Simulation summary

Compound	Symmetry	Method	Density of states within about 0.2 eV of the Fermi energy [states/eV per atom]	Average Fermi velocity [10⁵ m/s]
ZrLiSi (zirconium lithium silicide)	P-6m2	OFR2	0.635	2.646